First-principles data

1. bare Ir(111), surface Ir atom (bonded to 9 Ir, and to Cl of the adsorbate; 0.1 Å above the adsorbate-free surface's top heavy atom; one of 2 alike) beside intact adsorbed WCl5, coverage 0.98 per nm²: r2SCAN on r2SCAN+rVV10 geometries Bader charge of Ir (ground state) 0.10 e, Bader charge of Ir (with the core hole, counting its charge) -0.07 e
2. an extra Ir atom in amorphous GeO2, charge 0, mean over cells' lowest sites: DFT-r2SCAN (remark: a learned potential made the glass) Bader charge of Ir 0.54 e, net spin moment 1 μB
3. Ru2Al3 (I4/mmm), Ir on Al's site, the lowest of the inequivalent sites: DFT-r2SCAN Bader charge of Ir -2.20 e, magnetic moment of Ir 0 μB, relaxation volume 1.1 Å³, shortest Ir-Al distance 2.56 Å, shortest Ir-Ru distance 2.64 Å
4. an extra Ir atom in amorphous WO3, charge +3, mean over cells' lowest sites: DFT-r2SCAN (remark: a learned potential made the glass) Bader charge of Ir 1.68 e, net spin moment 1 μB
5. tantalum nitride (P-6m2, no. 187), Ir diffusion via vacancies, substitutional on the N site, paired with V_N: DFT-r2SCAN Bader charge of Ir (at the transition state) -1.80 e, magnetic moment of Ir (at the transition state) 0 μB, relaxation volume (at the transition state) 20.0 Å³, shortest Ir-N distance (at the transition state) 2.25 Å, shortest Ir-Ta distance (at the transition state) 2.31 Å
6. ZrB2 (P6/mmm), Ir migration by the interstitial mechanism: DFT-r2SCAN Bader charge of Ir (at the transition state) -1.88 e, magnetic moment of Ir (at the transition state) 0 μB, relaxation volume (at the transition state) 32.3 Å³, shortest Ir-B distance (at the transition state) 1.75 Å
7. interstitial Ir atom in a-SiO2 with an OH:Si ratio of 1:6, net charge +3, mean of per-cell minimum-energy sites: DFT-r2SCAN (remark: the glass is a bond-switching model) Bader charge of Ir 1.53 e, net spin moment 0.0 μB